DFT results

Within r2SCAN, the random-alloy phase of Mo0.381Cr0.619Si2 (P6_222, #180) is found to have a mean nearest neighbour distances (Mo–Si) of 2.58 Å and a mean nearest neighbour distances (Cr–Si) of 2.53 Å.
Within r2SCAN, the (111) face of BaSrMg2 (Fm-3m, #225) (terminated by half a plane of Sr, with Mg beneath) is found to have an outer atoms move out from slab middle (Sr) of -0.10 Å.
N at the S position in InSbS (C2/m, #12) was studied in r2SCAN+rVV10 with HSE06 band edges, where its transition level above valence band (0/-1) equals 0.07 eV and its transition level below conduction band (0/-1) equals 1.34 eV.
Within r2SCAN, the (0001) face of Hf4TaC5 (R-3m, #166) (C-terminated, with Ta beneath) is found to have a work function of 7.0 eV.
The (01-1) surface of Sc2V3O8 (P-1) (ending in O over O and ScV) was studied in r2SCAN+U, where its outer atoms move out from slab middle (O) equals 0.03 Å.
A vacancy on the Al sublattice in ScAl3N4 (Cm, #8) (2a (0.24, 0, 0.9), allowed μi giving the lowest defect ΔHf) was studied in r2SCAN with HSE06 band edges, where its formation energy with Fermi level at valence band top (charge +3) equals 3.02 eV, its formation energy with Fermi level at valence band top (charge +2) equals 4.25 eV, its formation energy with Fermi level at valence band top (charge 0) equals 6.86 eV, its formation energy with Fermi level at valence band top (charge -1) equals 8.69 eV, its formation energy with Fermi level at valence band top (charge -2) equals 10.97 eV and its formation energy with Fermi level at valence band top (charge -3) equals 13.76 eV.
Within r2SCAN, the (100) surface of Sr3In4Pb (Cmcm) (ending in Sr3In4Pb over Sr3In4Pb) is found to have a surface energy of 0.7 J/m².
Within r2SCAN with HSE06 band edges, F on O's site in AgZnAsO4 (I-4) (in equilibrium with the phases into which the crystal would decompose) is found to have a formation energy with Fermi level in mid gap of 1.21 eV.
Interstitial Li in In2O3 (Pbcn) was studied in r2SCAN with HSE06 band edges, where its transition level above valence band (+1/0) equals 2.46 eV and its transition level below conduction band (+1/0) equals 0.01 eV.
F at the Te position in PbSnTe2 (R3m, #160) (3a (0, 0, 0.77), allowed μi giving the lowest defect ΔHf) was studied in r2SCAN+rVV10 with HSE06 band edges, where its formation energy with Fermi level at valence band top (charge +1) equals 0.77 eV and its formation energy with Fermi level at valence band top (charge -1) equals 1.39 eV.
Within r2SCAN+rVV10, InSbTe2 (P2_1/m, #11) is found to have a layer thickness between outermost nuclei of 9.33 Å, a layer strain when freed of 0.0 %, a layer spacing in the crystal of 12.61 Å and a shortest contact between layers of 3.94 Å.
The (100) face of B1 magnesium oxide (MgO-terminated, with MgO beneath, from the bulk band edges) was studied in HSE06, where its ionization energy equals 6.1 eV. Experimentally, it has an ionisation energy of 6.7 eV (rock-salt, (100) face).
Te on the Cd site in Cd4Te3S (Pmn2_1, #31) (Wyckoff site 2a, x = 0, y = 0.83, z = 0.46) was studied in r2SCAN+rVV10 with HSE06 band edges, where its emission width at 300 K (electron capture at charge +1) equals 0.34 eV.
The (21-34) face of In3VO6 (R-3, #148) (InO-terminated, with InO and O beneath) was studied in r2SCAN, where its tensile surface stress averaged over directions equals 1.1 N/m.
Within r2SCAN+U, the random-alloy phase of LuV0.5Co0.5O3 (Pnma, #62) is found to have a formation energy of -3.0 eV per atom.
Li at the Sr position in Sr2NdTaO6 (P2_1/c, #14) was studied in r2SCAN with HSE06 band edges, where its zero phonon line (electron capture at charge 0) equals 4.22 eV, its relaxation energy (electron capture at charge 0) equals 1.32 eV, its mean phonon energy (electron capture at charge 0) equals 51 meV, its lower bound on the Huang Rhys factor (electron capture at charge 0) equals 25.8, its classical barrier to nonradiative capture (electron capture at charge 0) equals 1.58 eV and its emission peak if radiative (electron capture at charge 0) equals 2.90 eV.
Within r2SCAN, a neutral vacancy on the P sublattice in BeSnAsP (I2_12_12_1, #24) (P-rich chemical potentials) is found to have a formation energy of 2.2 eV.
The random-alloy phase of Cu0.75Ag0.25GaSe2 (I-42d, #122) was studied in r2SCAN, where its mean nearest neighbour distances (Cu–Se) equals 2.42 Å and its mean nearest neighbour distances (Ag–Se) equals 2.61 Å.
Within HSE06, the (100) face of Ca2Mg2As3 (C2/m, #12) (Ca-terminated, with As beneath, from the bulk band edges) is found to have an ionization energy of 2.5 eV.
Within r2SCAN, the random-alloy phase of ZrGe0.1Si0.9O4 (I4_1/a, #88) is found to have a mean nearest neighbour distances (Ge–O) of 1.76 Å and a mean nearest neighbour distances (Si–O) of 1.65 Å.
Bi3TeBr7 (P3m1, #156) was studied in r2SCAN+rVV10, where its exfoliation energy equals 11.6 meV/Å², its exfoliation energy equals 63 meV/atom and its layer step in vacuum level equals 0.28 eV.
Vacancy-mediated Mg diffusion on the Ga sublattice in zincblende gallium arsenide (-4 charge state) was studied in RPA+ on r2SCAN's orbitals (remark: The guest and the vacancy have formal charges of one sign, so they may repel, and be kept together only by the definition; In r2SCAN a form with the empty site further from the guest, or the host further rearranged, lies up to 0.2 eV below the lowest compact form; The r2SCAN search in 216 sites also met a path whose top is at only about 1.8 eV; this method missed its lab check), where its migration barrier (in all three dimensions) equals 2.08 eV.
A vacancy on the O sublattice in Sr3SbBO3 (P6_3/mmc, #194) was studied in r2SCAN with HSE06 band edges, where its unpaired electrons (charge +2) equals 0.00, its unpaired electrons (charge +1) equals 1 and its unpaired electrons (charge 0) equals 0.00.
The (001) face of GdPS (Pnma, #62) (S-terminated, with S and Gd beneath, from the bulk band edges) was studied in HSE06, where its ionization energy equals 5.8 eV.